Computed values

With PBEsol, we obtain for the tantalum oxide Ta2O5 (Cmmm) (at 9 GPa) (remark: without LO-TO splitting) a maximum zone-center phonon frequency (no LO-TO splitting) of 918 cm^-1.